First-principles data

crystal	space group	case	method	remark	result
O vacancy with 2 of its neighboring O swapped for 2 N, near the a-HfO2/a-In2O3 interface	-	in the amorphous In2O3, 2.4 Å away from interface 1	HSE06	one site in one model; a lower structure may be missing; not checked against measurements	passivation energy E_pass with N2 and O2 molecules as atom reservoirs, negative for exothermic, at mid-gap E_F of amorphous In2O3 7.80 eV
pristine C54 TiSi2(001)	-	B atom (bonded to 4 H and B) of intact adsorbed B2H6, surface coverage 0.64 nm⁻²	r²SCAN ΔSCF on r²SCAN+rVV10 geometries	not checked against measurements; the thin slab distorts; the surface is metastable, as it has a lower form; at best metastable, as a reacted form is lower	boron 1s binding energy shift excluding final-state relaxation (measured from B with 4 H and one B as bonded neighbours in B2H6 vapour, aligned to the vacuum level by adding the adsorbate-free work function) 0.13 eV
anatase polymorph of TiO2 with 1 Be and 2 Sb incorporated substitutionally at Ti sites for every 8 formula units	-	most stable of the configurations tested, unstressed P1 structure, axes as in ideal anatase with a ≤ b, single-domain constant-strain values at 0 K	PBEsol	the same calculation in r2SCAN+rVV10 missed its lab check	b-axis large-signal dielectric constant κ for a ±1 MV/cm field swing 45.1; induced dipole moment per unit volume along b at 1 MV/cm (dielectrically stiffer sense) 3.48 μC/cm2; stored energy density at 1 MV/cm along the b axis for the stiffer field polarity 1.65 J/cm³; b-axis polarization induced by a 1 MV/cm field of the softer polarity 4.33 μC/cm2; energy-storage density W at E = 1 MV/cm (E ∥ b, softer polarity) 2.15 J/cm³
gaseous Ge(vinyl)3	-	name: trivinylgermanium	ωB97M-V without VV10//ωB97X-D3(BJ)	-	net dipole moment 0.47 D
diamond cubic Si	-	Tc substitutional (Tc_{Si}), charge 0, spin 1/2, about D2d symmetry, nucleus: Si with 3 Si at 2.36 Å and 1 Tc at 2.37 Å, 2.37 Å from the atom with the most spin, mean of 4 alike	DD-PBE0 on HSE06 geometries	the isotropic part lacks core polarization	isotropic HFCC of ²⁹Si 30.9 MHz; ²⁹Si anisotropic HFCC A_aniso (A∥ = A_iso + 2A_aniso) 1.29 MHz
gas-phase reaction Ga(NEtMe)3 → Ga(NHMe)(NEtMe)2 + C2H4	-	-	transition-state theory on r²SCAN-D4//PBE0-D3(BJ)	not checked against measurements	log10 k∞ (s⁻¹) at 200 °C -15.1; log10 k∞ (s⁻¹) at 300 °C -10.1; log10 k∞ (s⁻¹) at 400 °C -6.6
F on O's site in amorphous In-Zn oxide (In:Zn = 1:5)	-	charge -1, as a fluoride ion, with two electrons trapped near it, with F bonded to Zn at 2.03 Å, Zn at 2.13 Å, Zn at 2.29 Å	r2SCAN	a learned potential made the glass; the ion has left its site, so it's more like an interstitial near a neutral vacancy; in a larger cell the conduction band may take its electrons	harmonic wavenumber of the highest localised defect vibration (host immobilised) 314 1/cm; Bader partial charge on that fluorine -0.81 e
free-standing (101) slab of polar orthorhombic (Pca21) HfO2 with 8 cation layers	-	polar axis along c, under +1.5% biaxial strain, 1 OH⁻ adsorbed on the positive surface and 1 H⁺ on the negative surface per 37 Å² cell	r²SCAN+rVV10	not checked against measurements	layer-resolved ECoN, cation layer 7 from the positive (P+) polar surface 6.5; layer-resolved ECoN, cation layer 8 from the positive (P+) polar surface 5.0
alpha-quartz SiO2	P3221	Hf on Si's site next to a vacancy of O, charge -1, spin 1/2, about C1 symmetry, nucleus: Si with 3 O at 1.68 Å and 1 Hf at 2.62 Å, 2.62 Å from the atom with the most spin	HSE06	a lower, rearranged state exists; the isotropic part lacks core polarization	isotropic HFCC of ²⁹Si 74.8 MHz; ²⁹Si anisotropic HFCC A_aniso (A∥ = A_iso + 2A_aniso) -9.68 MHz
gas-phase dissociative electron attachment e⁻ + SiH3Ph → SiH2Ph + H⁻	-	-	CCSD(T)//ωB97X-D3(BJ)	not checked against measurements	thermodynamic threshold energy at 0 K 3.12 eV
the reaction Mo((CH3)3CNH)(NH3)* → Mo((CH3)3CNH2)(NH2)* on Mo/N-terminated β-Mo2N(001)	-	-	harmonic transition-state theory on rev-vdW-DF2	this method missed its lab check on barriers; the program warned about an electronic state; further bonds break past the saddle	decadic logarithm of the forward rate coefficient in s⁻¹ at 200 °C 2.2; decadic logarithm of the forward rate coefficient in s⁻¹ at 300 °C 4.0; decadic logarithm of the forward rate coefficient in s⁻¹ at 400 °C 5.3; log10 of the reverse rate constant in s⁻¹ at 300 °C 3.6
gas-phase reaction InMe2(OSiMe3) → InMe2 + OSiMe3	-	-	a collision-limit estimate on CCSD(T)//PBE0-D3(BJ)	not checked against measurements	upper-bound log10 k(p→∞) at 200 °C, with k in s⁻¹ -27.3; upper-bound log10 k(p→∞) at 300 °C, with k in s⁻¹ -19.1; upper-bound log10 k(p→∞) at 400 °C, with k in s⁻¹ -13.4